Compound & Space group & experiment & Functional & Bulk modulus B [GPa] \\
\hline
PtSi & Pm-3m & - & DFT (r2SCAN) & 203 \\
Ta$_3$Nb$_3$CN$_2$ & #156 & - & MACE-MPA-0 (machine-learned potential) & 270 \\
NiSi2 & Fm-3m & - & DFT (PBE) & 145 \\
VSiO$_4$ & #109 & - & MACE-MPA-0 (machine-learned potential) & 248 \\
NbTiN$_2$ & #160 & - & PET-OMAD-S (machine-learned potential) & 216 \\
face-centered cubic iridium & - & bulk modulus 370 GPa (fcc) & DFT (r2SCAN) & 380 \\
CoNi$_2$TeO$_6$ & #146 & - & PET-OMat-S (machine-learned potential) & 154 \\
Y$_6$InGaC$_2$ & #225 & - & PET-MAD-S 1.6 (machine-learned potential) & 88 \\